Formula & Case & Method & Remark & 0 K dissociation energy [eV] \\
\hline
F loss from PHF2⁺ to give PHF⁺ in the gas phase & - & ωB97M-V//ωB97X-D3(BJ) & not checked against measurements & 4.12 \\
gas-phase dissociation Si(CH2Ph)Cl3⁺ → SiCl3⁺ + CH2Ph & - & ωB97M-V//ωB97X-D3(BJ) & not checked against measurements & 2.68 \\
gas-phase dissociation Co(MeCp)(CO)⁺ → Co(MeCp)⁺ + CO & - & ωB97M-V//ωB97X-D3(BJ) & not checked against measurements; a ground state's spin is unsure & 1.31 \\
gas-phase reaction SiClI2⁻ → SiClI⁻ + I & - & ωB97M-V//ωB97X-D3(BJ) & not checked against measurements & 3.14 \\
Cl loss from GaCl2(NC4H8)⁺ to give GaCl(NC4H8)⁺ in the gas phase & ligand: pyrrolidino & ωB97M-V//ωB97X-D3(BJ) & not checked against measurements & 3.35 \\
gas-phase dissociation OF2⁻ (much stretched) → OF + F⁻ & - & ωB97M-V//ωB97X-D3(BJ) & not checked against measurements & 0.78 \\
the gas-phase dissociation RhH(CO)⁺ → RhH⁺ + CO & - & ωB97M-V//ωB97X-D3(BJ) & not checked against measurements; unsure, as CCSD(T) disagrees & 2.08 \\
gas-phase dissociation NiMe2⁺ → NiMe⁺ + CH3 & - & ωB97M-V//ωB97X-D3(BJ) & not checked against measurements & 2.20 \\
gas-phase fragmentation [ReO3H]⁺ (rearranged structure) → [ReO2H]⁺ + O & - & ωB97M-V//ωB97X-D3(BJ) & not checked against measurements & 6.21 \\
H loss from Ir(O)H2⁺ to give Ir(O)H⁺ in the gas phase & - & ωB97M-V//ωB97X-D3(BJ) & not checked against measurements & 3.13 \\
dissociation of gaseous PbF3⁺ into PbF2 and F⁺ & - & ωB97M-V//ωB97X-D3(BJ) & not checked against measurements & 7.99 \\
gas-phase dissociation Hf(NMe2)2(OH)⁺ → Hf(NMe2)(OH) + NMe2⁺ & - & ωB97M-V//ωB97X-D3(BJ) & not checked against measurements; a ground state's spin is unsure; the ion is taken intact, though it has a lower isomer & 6.90 \\
gas-phase dissociation HfCpH2⁺ → HfCpH + H⁺ & - & ωB97M-V//ωB97X-D3(BJ) & not checked against measurements; a ground state's spin is unsure; spin-contaminated; a structure keeps a stray imaginary mode & 10.23 \\
the gas-phase dissociation SbEt2⁻ → SbEt⁻ + C2H5 & - & ωB97M-V//ωB97X-D3(BJ) & not checked against measurements & 2.05 \\
gas-phase dissociation SiEtF⁺ → SiEt⁺ + F & - & ωB97M-V//ωB97X-D3(BJ) & not checked against measurements & 4.43 \\
the gas-phase dissociation TaHCl⁺ → TaCl + H⁺ & - & ωB97M-V//ωB97X-D3(BJ) & not checked against measurements; includes a large, rough spin-orbit shift; a ground state's spin is unsure & 8.78 \\